According to BLYP, CdZrCu4 (space group #216) has a computed bandgap energy of 0.00 eV.

At the GGA-PBEsol level, Ti5Co6Cu (space group #71) shows a heat of formation of -0.37 eV atom⁻¹.